{"formula": "Si-Sn co-doped m-HfO2 (P21/c), 6.25 cat% Si and 6.25 cat% Sn", "case": "stress-free, one quasi-random Hf28Si2Sn2O64 cell", "xc": "r2SCAN+rVV10", "effective coordination number around Si": 4.9, "average bond length of Si [angstrom]": 1.782, "effective coordination number around Hf": 6.4, "average bond length of Hf [angstrom]": 2.110, "effective coordination number around Sn": 6.3, "average bond length of Sn [angstrom]": 2.087}